Computed values

monoclinic ZrO2 in P21/c, C on O's site next to interstitial H, charge +3, on the O site with 3 Zr at 2.05 to 2.16 Å
functional: r²SCAN
q_Bader(Zr) for one atom 3.3 Å from the defect center: 2.67 e
q_Bader(Zr) for one atom 3.4 Å from the defect center: 2.66 e
q_Bader(O) for one atom 4.4 Å from the defect center: -1.32 e